When FeNiO2 (P4/mmm) is calculated with MACE-MPA-0 (machine-learned potential), the C44 is 80.35 GPa, the Hill-averaged Poisson ratio is 0.342, the isotropic aggregate VP is 6.993 km s⁻¹, the polycrystalline shear wave velocity is 3.425 km s⁻¹ and the Debye temperature ΘD from the average sound velocity is 527.3 K.
When Lu4P2O3 (P-6m2) is calculated with SevenNet-0+D3(BJ) (machine-learned potential), the C44 is 11.57 GPa.